## RuTlOCl$_4$, selenium incorporated on the chlorine sublattice (SeCl) in a sheet, on 1 of 16 sublattice sites
PET-OMAD-S (machine-learned potential) results
substitution energy E$_{sub}$: 1.1 eV

## LaCuSe$_2$ (P2$_1$/c), antimony incorporated on the selenium sublattice (SbSe) (3-fold site), on 1 of 16 sublattice sites
r2SCAN meta-GGA results
substitution energy E$_{sub}$: 2.2 eV

## face-centered cubic Pd, substitutional zirconium atom (ZrPd), on 1 of 27 sublattice sites
r2SCAN+D3(BJ)-ATM results
substitution energy E$_{sub}$: -4.3 eV

## ordered In$_{0.6}$Al$_{0.4}$P$_{0.6}$Sb$_{0.4}$ (Cm), silicon incorporated on the phosphorus sublattice (SiP) (site 3 of 3), on 1 of 9 sublattice sites
HSE06 hybrid DFT results
remark: doubtful: it includes the strain energy of another functional's geometry
substitution energy E$_{sub}$: 1.9 eV

## ordered GaTe$_{0.125}$Se$_{0.375}$S$_{0.5}$ (Pm), bromine incorporated on the sulfur sublattice (BrS) (site 1 of 4), on 1 of 8 sublattice sites
DFT-LDA results
remark: doubtful: it includes the strain energy of another functional's geometry
substitution energy E$_{sub}$: 0.9 eV

## Rb3KZn2Ge2 (Pm), Sr substituting for Rb (site 3 of 3), 1 in 12
r2SCAN+rVV10 results
substitution energy E$_{sub}$: 0.0 eV

## Ag$_2$TeSe$_4$ (Pbam), vanadium incorporated on the tellurium sublattice, on 1 of 4 sublattice sites
MACE-MPA-0 (machine-learned potential) results
substitution energy E$_{sub}$: -1.6 eV

## Sr$_4$Bi$_2$Sb (I-42d), gallium incorporated on the antimony sublattice (GaSb), on 1 of 4 sublattice sites
PET-OMAD-S (machine-learned potential) results
substitution energy E$_{sub}$: 1.5 eV

## Y$_3$SnTe$_2$ (C2/c), selenium incorporated on the tellurium sublattice (SeTe) (site 2 of 2), on 1 of 12 sublattice sites
r2SCAN+D3(BJ) results
substitution energy E$_{sub}$: -0.7 eV

## PdAu$_4$In$_2$ (Cmmm), silver incorporated on the indium sublattice (AgIn), on 1 of 8 sublattice sites
DFT (PBEsol) results
substitution energy E$_{sub}$: 0.6 eV

## Nb$_4$SiC$_2$ (Cmcm), antimony incorporated on the silicon sublattice (SbSi), on 1 of 6 sublattice sites
r2SCAN+SOC results
substitution energy E$_{sub}$: 2.1 eV

## Pt$_2$CuAl$_2$ (P4/mbm), gold incorporated on the platinum sublattice (AuPt), on 1 of 12 sublattice sites
DFT (PBEsol) results
substitution energy E$_{sub}$: 1.3 eV

## Ruddlesden-Popper Ba$_2$SnO$_4$, lithium incorporated on the tin sublattice (LiSn), on 1 of 5 sublattice sites
DFT (PBEsol) results
substitution energy E$_{sub}$: 5.5 eV

## θ-TaN, aluminum incorporated on the tantalum sublattice (AlTa), on 1 of 18 sublattice sites
SG4 results
remark: doubtful: it includes the strain energy of another functional's geometry
substitution energy E$_{sub}$: 2.7 eV

## CoNi$_3$Ge$_2$Si$_2$ (Amm2), aluminum incorporated on the cobalt sublattice (AlCo), on 1 of 4 sublattice sites
N12 results
substitution energy E$_{sub}$: 2.0 eV

## Ca$_2$Ni$_4$AlSi$_3$ (C222), lead incorporated on the silicon sublattice (PbSi) (4-fold site), on 1 of 9 sublattice sites
HSE06 hybrid DFT results
remark: doubtful: the cells may differ in a second way, such as a distortion that only some of them made, so their differences needn't come from the stated change
substitution energy E$_{sub}$: 1.1 eV